Calculated properties

## Ag6Mo2O7ClF3 (P3m1)
DFT-r2SCAN results
modulus of rigidity (G): 9 GPa
modulus of elasticity: 25 GPa

## BeB4 (#58), non-spin-polarized
DFT-PBE results
modulus of rigidity (G): 141 GPa
modulus of elasticity: 345 GPa

## Zr2AsTe (#194)
DFT-r2SCAN results
modulus of rigidity (G): 52 GPa
modulus of elasticity: 134 GPa

## BeSiN2 (P-3m1)
r2SCAN+rVV10 results
modulus of rigidity (G): 92.6 GPa
modulus of elasticity: 223 GPa

## KSc(CO3)2 (#148)
r2SCAN+rVV10 results
modulus of rigidity (G): 28 GPa
modulus of elasticity: 71 GPa

## Tl3VS4 (#217)
r2SCAN+rVV10 results
modulus of rigidity (G): 9 GPa
modulus of elasticity: 24 GPa

## K2Sr(SeO4)2 (#166)
DFT-r2SCAN results
modulus of rigidity (G): 22 GPa
modulus of elasticity: 57 GPa

## Tl2SnSb2Se6 (P-3)
r2SCAN+rVV10 results
modulus of rigidity (G): 14 GPa
modulus of elasticity: 37 GPa